Simulation summary

Within r²SCAN, an O atom (bonded to 2 In and 2 Zn; 2.62 Å from the defect) at an O vacancy (charge 0; the missing O was bonded to 2 In and 1 Ga; nearest metals Ga at 1.4 Å, In at 1.7 Å, In at 2.3 Å, Ga at 3.3 Å and Zn at 3.8 Å) in low-density amorphous InGaZnO$_{4}$ (4.75 g/cm³) (remark: not checked against measurements; a learned potential made the glass; with the core hole its sign may differ) is found to have an initial-state O 1s binding-energy shift (relative to its element's mean in the defect-free film) of 0.00 eV and an initial-state O 1s binding-energy shift (relative to the same atom without the defect) of 0.30 eV.